Simulation summary

Ti-V-Cr-Mn compound Ti6VCrMn8 (No. 139) by HSE06 hybrid DFT (remark: doubtful: it includes the strain energy of another functional's geometry) → formation energy 0.65 eV per atom
Ca-Rh-Pt-Ga compound CaRhPtGa2 (No. 129) by vdW-DF-cx (remark: doubtful: it includes the strain energy of another functional's geometry) → formation energy -0.80 eV per atom
Li6NCl3 (No. 164) by DFT-LDA (remark: doubtful: it includes the strain energy of another functional's geometry) → formation energy -1.43 eV per atom
CuMoO4 (Cmcm) by HSE06 hybrid DFT (remark: doubtful: it includes the strain energy of another functional's geometry) → formation energy -1.49 eV per atom; vs measured: CuMoO4 (P-1): formation enthalpy -225 kcal/mol (298 K)
In2MnHfTiS6 (No. 5) by SevenNet-l3i5 (machine-learned potential) → formation energy -0.97 eV per atom
Cs2K4IBr5 (No. 65) by r2SCAN meta-GGA → formation energy -2.00 eV per atom
In3Al2BAs6 (No. 8) by SOGGA11 → formation energy -0.16 eV per atom
Cs2KMoBr4Cl2 (I4/mmm) by revTPSS (remark: doubtful: it includes the strain energy of another functional's geometry) → formation energy -1.48 eV per atom
Mg-Zr-Rh compound Mg2ZrRh (No. 139) by DFT-LDA (remark: doubtful: it includes the strain energy of another functional's geometry) → formation energy -0.34 eV per atom
Cu2CdSiO4 (No. 31) by PBEsol+D3(BJ) (remark: doubtful: it includes the strain energy of another functional's geometry) → formation energy -1.39 eV per atom
magnesium bismuth oxide (MgBi4O8) (No. 2) by DFT (PBEsol) → formation energy -1.34 eV per atom
InGaSSe (Cm), sheet, 1 layer by r²SCAN+D4 (remark: doubtful: it includes the strain energy of another functional's geometry) → formation energy -0.58 eV per atom
Bi2Si3S9 (P63/m) by r2SCAN meta-GGA → formation energy -0.53 eV per atom
Ni-Al compound Ni5Al (No. 189) by r²SCAN+rVV10 (remark: doubtful: it includes the strain energy of another functional's geometry) → formation energy -0.22 eV per atom
La-Zn-In compound La3ZnIn2 (No. 164) by r2SCAN meta-GGA → formation energy -0.53 eV per atom
Ru2P3N (No. 6) by OFR2 → formation energy -0.33 eV per atom
Y3Rh2ZnAu2 (Ama2) by r2SCAN meta-GGA → formation energy -0.82 eV per atom
Y2Sc2CSn2 (No. 139) by DFT (PBEsol) → formation energy -0.90 eV per atom
ordered Ba0.5Sr0.5CuO4 (No. 1) by SevenNet-0 (machine-learned potential) (remark: doubtful: it relaxed to a cell whose proportions differ from the given one's by over 8%) → formation energy -1.15 eV per atom
Ag2Ga2TeSe3 (Fmm2) by DFT (PBEsol) → formation energy -0.33 eV per atom
rubidium magnesium bismuth arsenide (Rb4Mg4BiAs3) (No. 107) by SCAN+rVV10 (remark: doubtful: it includes the strain energy of another functional's geometry) → formation energy -0.72 eV per atom
hexagonal YH3O3 (No. 176) by DFT-LDA → formation energy -2.37 eV per atom; vs measured: formation enthalpy -337.6 kcal/mol (298 K)
CsAgTeS3 (No. 14) by r2SCAN meta-GGA (remark: doubtful: it includes the strain energy of another functional's geometry) → formation energy -0.53 eV per atom
ordered Zr3Mo0.5W1.5 (No. 38) by PET-MAD-S 1.6 (machine-learned potential) → formation energy 0.17 eV per atom